Crystal & Symmetry & Case & Theory & Remark & Result \\
\hline
CaPb$_2$I$_6$ & I$\bar{4}$m2 & (101) surface plane & rev-vdW-DF2 & perhaps lowered by a distortion & E$_{surf}$ 0.12 J/m² \\
antifluorite dilithium oxide & - & - & a learned potential, on slabs that it relaxed and DFT didn't & - & average surface energy of the equilibrium crystal shape from slabs relaxed with a machine-learned potential rather than DFT 0.68 J/m²; surface area share of the dominant form in the equilibrium morphology (slabs relaxed by ML potential, not DFT) 100 %; Wulff shape flatness (MLIP-relaxed slabs, no DFT relaxation) 1; elongation of the equilibrium crystal shape from slabs relaxed with a machine-learned potential rather than DFT 1; Wulff shape sphericity (MLIP-relaxed slabs, no DFT relaxation) 0.85 \\